DFT results

amorphous InGaZnO4, Zn atom (neighbours O at 1.81, 1.82 and 2.05 Å; nearest metal Ga at 2.94 Å; 2.38 Å from the defect) at an O vacancy (charge +1; the missing O was bonded to 2 Ga and 1 Zn; nearest metals Ga at 1.8 Å, Ga at 1.8 Å, Zn at 2.4 Å, Ga at 3.9 Å and In at 3.9 Å)
functional: LAK on r2SCAN geometries
remark: not checked against measurements; a learned potential made the glass; the isotropic part lacks core polarization; this form is never the stable one in HSE06
isotropic ⁶⁷Zn hyperfine coupling constant: -11.4 MHz
⁶⁷Zn hyperfine tensor eigenvalue closest to zero: -8.2 MHz
intermediate-magnitude principal value of the ⁶⁷Zn hyperfine tensor: -11.7 MHz
⁶⁷Zn hyperfine principal value (largest in magnitude): -14.3 MHz